{"compound": "I4/mmm Mn2Au(110) on P63mc CuI(10-10)", "method": "r2SCAN+rVV10", "remark": "this method failed a lab check: work of separation", "separation work [J/m²]": 0.945}
{"compound": "Im-3m W (110) with a Fm-3m TiC (100) overlayer, fit 3", "method": "r2SCAN+rVV10", "separation work [J/m²]": 4.21, "minimum atom–atom distance between film and substrate [Å]": 2.17, "contact potential difference Φ(film) − Φ(substrate) [eV]": -0.312}
{"compound": "P2_1/c Sr2B2O5 (001) with a Fd-3m Bi2Sn2O7 (110) overlayer", "method": "r2SCAN+rVV10", "separation work [J/m²]": 1.03, "minimum atom–atom distance between film and substrate [Å]": 2.07, "interface dipole barrier [eV]": 1.33}
{"compound": "P6/mmm YB2(10-11) on I4/mmm Na2HgO2(001), fit 2", "method": "r2SCAN+rVV10", "remark": "this method failed a lab check: work of separation", "separation work [J/m²]": 1.81}
{"compound": "P-3m1 TiTe2(0001) on Fm-3m Ag(111)", "method": "r2SCAN+rVV10", "separation work [J/m²]": 0.993, "minimum atom–atom distance between film and substrate [Å]": 2.78, "contact potential difference Φ(film) − Φ(substrate) [eV]": 0.549}
{"compound": "I-42m Cu2CdSnTe4 (001) with a P-4m2 HgCdTe2 (001) [zincblende (100)] overlayer", "method": "r2SCAN+rVV10", "separation work [J/m²]": 0.602, "minimum atom–atom distance between film and substrate [Å]": 2.55, "interface dipole barrier [eV]": 0.237}
{"compound": "I4/mmm TiAl3 (101) with an I4/mmm Pt2Si (101) overlayer", "method": "r2SCAN+rVV10", "separation work [J/m²]": 3.65, "minimum atom–atom distance between film and substrate [Å]": 2.38, "contact potential difference Φ(film) − Φ(substrate) [eV]": 0.513}
{"compound": "C2/c Al2Ge2O7 (100) with a Fm-3m Cu (100) overlayer", "method": "r2SCAN+rVV10", "remark": "this method failed a lab check: work of separation", "separation work [J/m²]": 0.742}
{"compound": "P6_3/mmc MoTe2 (0001) with a P-3m1 CaMg2Sb2 (0001) overlayer", "method": "r2SCAN+rVV10", "separation work [J/m²]": 0.361, "minimum atom–atom distance between film and substrate [Å]": 3.12, "interface dipole barrier [eV]": -0.108}
{"compound": "Pm-3m BaSnO3 (110) with a P-43m Cu3TaSe4 (110) overlayer, fit 2", "method": "r2SCAN+rVV10", "separation work [J/m²]": 1.05, "minimum atom–atom distance between film and substrate [Å]": 1.94, "interface dipole barrier [eV]": 1.50}
{"compound": "Pnma LaFeO3 (110) with a Fm-3m Au (111) overlayer", "method": "r2SCAN+rVV10", "remark": "this method failed a lab check: work of separation", "separation work [J/m²]": 0.626}
{"compound": "Cmce Ga (111) with a P-3m1 Ta2C (0001) overlayer", "method": "r2SCAN+rVV10", "separation work [J/m²]": 3.70, "minimum atom–atom distance between film and substrate [Å]": 2.55, "contact potential difference Φ(film) − Φ(substrate) [eV]": 0.623}